At the r2SCAN meta-GGA level, the intrinsic stacking fault on the (111) plane of an fcc Ir0.833Ru0.167 random solid solution (before any segregation) (remark: rough) shows an expansion normal to the fault of -0.02 Å.

According to r2SCAN meta-GGA, the (0001) ESF in zirconium in P6_3/mmc (remark: rough) has an expansion normal to the fault of 0.06 Å.